DFT results

1. WMoN2 (space group P-6m2), +2.4% biaxial strain in the (0001) plane, other dimensions held: vdW-DF-C09 density of states within about 0.4 eV of the Fermi energy 0.469 states/eV per atom
2. InAl2P3 (space group P3m1): LDA computed E_gap 1.1 eV